Calculated properties

When monoclinic hafnium(IV) oxide (P2₁/c) is calculated with HSE06@PBE, the calculated bandgap is 5.93 eV. In experiments on it, the band gap is 5.7 eV (monoclinic).
We ran SevenNet-0+D3(BJ) (machine-learned potential) on a (100) slab of orthorhombic zirconium(IV) oxide (ZrO₂) (Pca2₁) (7.9-Å-thick slab) (remark: doubtful: the cells may differ in a second way, such as a distortion that only some of them made, so their differences needn't come from the stated change) and found that its surface energy is 1.43 J m-2. Measurements on ZrO2 (monoclinic, P21/c) find a mean surface energy of 1.9 J/m² (surface enthalpy, derived from experimental data).
When the (100) surface of MoGeSi (I4mm) (4.9 Å film) is calculated with PBEsol, the vacuum work function is 4.84 eV.
When Fe3PtNi8 (Pmmm) is calculated with MACE-MPA-0 (machine-learned potential), the G_Hill is 102.5 GPa, the modulus of elasticity (Hill average) is 265.5 GPa and the polycrystalline Poisson's ratio ν (Hill average) is 0.294.
When substitutional B on the Si site (BSi) (site 2 of 5) in orthorhombic Pb3 Si5 (Pmm2) (1 out of 20) is calculated with r2SCAN, the D(E) averaged from about 0.4 eV below to about 0.4 eV above E_F is 0.207 states/eV per atom.
When the (010) surface of NbMnP (Pnma) (5.4 Å film) is calculated with LDA, the net magnetization is 0.59 μB per atom.
When a (112̄0) slab of trigonal Al1 Ga1 N2 (P3m1) (9.4-Å-thick slab) is calculated with HSE06@PBE, the conduction band minimum below the vacuum level is 3.11 eV.
We ran PBE on ThCr2Si2-type YIr₂Si₂ (remark: doubtful: it includes the strain energy of another functional's geometry) and found that its formation energy from the elements is -1.06 eV per atom.
We ran rSCAN on rhombohedral Al1 In1 O3 (R3c) and found that its calculated bandgap is 3.08 eV.
When cubic Br3 F1 Na4 (Pm3̄m) is calculated with PET-MAD-S 1.6 (machine-learned potential), the mean atomic volume is 23.6 Å3/atom.
We ran LDA on a (112̄0) slab of rhombohedral As3 Ga5 P2 (R3m) (8.0-Å-thick slab) and found that its conduction band minimum below the vacuum level is 4.12 eV.
When cubic Se3 Sr4 Te1 (Pm3̄m) is calculated with PBE, the mean atomic volume is 33.3 Å3/atom.
We ran r2SCAN on a neutral Al vacancy (next to 8 Al, 1 Nb and 3 Ta) in TaNbAl6 (C2/m) (24-atom cell) and found that its D(E) averaged from about 0.4 eV below to about 0.4 eV above E_F is 0.359 states/eV per atom.
When monoclinic N5 Sc3 Y2 (C2/m) is calculated with PET-MAD-S 1.6 (machine-learned potential), the G_Hill is 138.5 GPa, the modulus of elasticity (Hill average) is 323.6 GPa, the polycrystalline Poisson's ratio ν (Hill average) is 0.168, the longitudinal sound speed in the polycrystalline material is 8.334 km s⁻¹, the speed of sound (shear waves, polycrystal) is 5.263 km s⁻¹ and the elastic Debye temperature θ_D is 738.9 K.
When tetragonal B4 Cr1 Fe8 Mn1 Si2 (I4/m) is calculated with TPSS (remark: doubtful: it includes the strain energy of another functional's geometry), the formation energy from the elements is -0.37 eV per atom.
We ran MACE-MPA-0+D3(BJ) (machine-learned potential) on monoclinic Ag3 Bi1 In2 O6 (C2/m) and found that its mean atomic volume is 16.1 Å3/atom.